{"compound": "4H-SiC", "space_group": "P63mc", "system": "started as P63mc", "method": "r2SCAN+rVV10", "remark": "doubtful: it includes the strain energy of another functional's geometry", "energy relative to the P3m1 structure [meV/atom]": -0.09}